Computed values

Sr3Ga3Al2 (P21/m), neutral antisite Ga on the Al sublattice, periodic cell with 32 atoms
functional: DFT-r2SCAN
near-Fermi-level density of states (DOS, window half-width ≈ 0.4 eV): 0.332 states/eV per atom

Sn3Se4, Ga substituting for Sn (site 1 of 2) in a sheet, 1 in 12
functional: DFT-HSE06
remark: doubtful: the cells may differ in a second way, such as a distortion that only some of them made, so their differences needn't come from the stated change
near-Fermi-level density of states (DOS, window half-width ≈ 0.4 eV): 0.162 states/eV per atom